K4PtNiH4 (P4/mmm)
functional: DFT-PBE
G_Hill: 9.78 GPa
Hill-averaged Young's modulus: 24.74 GPa
elastic tensor component C11: 30.64 GPa
elastic tensor component C12: 13.61 GPa
elastic tensor component C13: 7.72 GPa
elastic tensor component C33: 38.67 GPa

MgInAlO4 (No. 160)
functional: SevenNet-0 (machine-learned potential)
G_Hill: 58.14 GPa
Hill-averaged Young's modulus: 154.8 GPa
elastic tensor component C11: 229.2 GPa
elastic tensor component C12: 123.7 GPa
elastic tensor component C13: 107.0 GPa
elastic tensor component C33: 240.1 GPa